Simulation summary

r2SCAN + spin-orbit coupling gives C4H4O6Pb [P212121] a spin splitting ΔEVB of 0.00 meV, a spin splitting of the conduction band of 22 meV and a SOC-induced spin-splitting parameter α (conduction band) of 0.17 eV Å.

r2SCAN meta-GGA predicts that the titanium ruthenium antimonide Ti4Ru7Sb6 [Im-3m] has a Ti 3d PDOS at EF (states/eV/Ti atom) of 0.63, a Ru 4d PDOS at EF (states/eV/Ru atom) of 1.02, a Sb 5s PDOS at EF (states/eV/Sb atom) of 0.008 and a Sb 5p PDOS at EF (states/eV/Sb atom) of 0.071.